## Ni3C (space group P6_322), constrained to the Ni3N lattice
LDA results
density of electronic states g(E) within roughly 0.2 eV on either side of the Fermi level: 0.647 states/eV per atom

## breithauptite (NiSb) (space group P63/mmc)
WC results
density of electronic states g(E) within roughly 0.2 eV on either side of the Fermi level: 0.514 states/eV per atom